Computed values

CH₃C(C)CHC(CH₃)CH₂O adsorbed on the Ru(101̄1) surface / RPBE//rev-vdW-DF2 (remark: the same calculation in rev-vdW-DF2 missed its lab check) / formation energy relative to CH₄(g), H₂O(g) and H₂(g): 7.63 eV
cyclo[C(C)CCHCHCHCH] adsorbed on Mo(110) precovered with 10.7 O per nm², 1.12 nm² cell / r2SCAN+rVV10//rev-vdW-DF2 (remark: the same calculation in rev-vdW-DF2 missed its lab check on clean surfaces; the layer has a lower arrangement that the search missed) / ΔEf [CH₄(g)/H₂(g) reference]: 8.34 eV / change in adsorbate binding energy from the clean surface (positive = weakened, negative = strengthened): 1.45 eV